First-principles data

Calculations on Bi2SbS4Br [C2/m] with r²SCAN+rVV10 yield an effective mass of holes at 4° to the c-axis of 0.29 m_e, an effective mass of holes in the b direction of 0.30 m_e and a hole effective mass m_h* at 4° from the (100) normal of 0.41 m_e. With r2SCAN, we obtain for ThPd2Si2 [I4/mmm] a DOS at E_F with SOC of 0.42 per eV per atom. With r²SCAN+rVV10, we obtain for RbNbSBr4 [C2] a distance to the convex hull of 26 meV/atom, a cohesive energy of 3.69 eV/atom and a ρ of 4.09 g/cm3. Calculations on V3Co4Ga [P4/mmm] with r2SCAN yield a mean Bader basin volume V_Bader of V of 9.8 Å3, a mean Bader basin volume V_Bader of Co of 13.3 Å3 and a mean Bader basin volume V_Bader of Ga of 12.4 Å3.